orthorhombic Nb3B4(001)/HfO2(100) [Pca21] interface
functional: r2SCAN+rVV10
shortest distance across: 2.04 Å
interface dipole: -0.319 eV

P63/mmc Re(10-10) on R-3m B6O(10-11)
functional: r2SCAN+rVV10
shortest distance across: 2.28 Å
interface dipole: 0.0216 eV

Fd-3m YNi2(111) on P63/mmc BaAgSb(0001)
functional: r2SCAN+rVV10
shortest distance across: 2.58 Å
interface dipole: 2.41 eV

Fm-3m TiN(100) on P4/mmm K2PtCl4(001)
functional: r2SCAN+rVV10
shortest distance across: 2.63 Å
interface dipole: 1.27 eV

cubic TiN(100)/orthorhombic Ba2In2O5(100) interface
functional: r2SCAN+rVV10
shortest distance across: 1.72 Å

tetragonal Ta3B2(111)/orthorhombic BeAl2O4(100) interface
functional: r2SCAN+rVV10
shortest distance across: 2.00 Å
interface dipole: 1.30 eV

hexagonal TiSe(10-10)/tetragonal AgAlSe2(110) interface
functional: r2SCAN+rVV10
shortest distance across: 2.42 Å
interface dipole: -0.362 eV

Fm-3m Cu(110) on Fdd2 Ba3P4(100)
functional: r2SCAN+rVV10
shortest distance across: 2.21 Å
interface dipole: 1.54 eV

cubic CuS2(100)/tetragonal BaHfN2(001) interface
functional: r2SCAN+rVV10
shortest distance across: 3.21 Å
interface dipole: 3.17 eV

P63/mmc Ho(10-10) on F-43m BeTe(110)
functional: r2SCAN+rVV10
shortest distance across: 2.70 Å
interface dipole: -0.438 eV

hexagonal Ti(0001)/hexagonal NiSb(0001) interface, coincidence cell 2
functional: r2SCAN+rVV10
shortest distance across: 2.35 Å
contact potential: 0.0206 eV

tetragonal Nb4O5(100)/cubic CdS(110) interface
functional: r2SCAN+rVV10
shortest distance across: 2.43 Å
interface dipole: -0.386 eV